Computed values

At the r²SCAN level, Pb4 Sn1 Te5 in R$\bar{3}$m (-3% biaxial strain in (0001), no Poisson relaxation) (remark: without LO-TO splitting) shows a highest zone-center phonon frequency of 139 cm-1.